Calculated properties

CoAl in Pm-3m, He trapped at a vacancy of Co, He next to 8 Al and 6 Co by r²SCAN (remark: run without spin, though r2SCAN would give the crystal moments) → vibrational energy ħω of He in the fixed host (lowest of three modes) 67 meV, vibrational energy ħω of He in the fixed host (middle of three modes) 67 meV, vibrational energy ħω of He in the fixed host (highest of three modes) 67 meV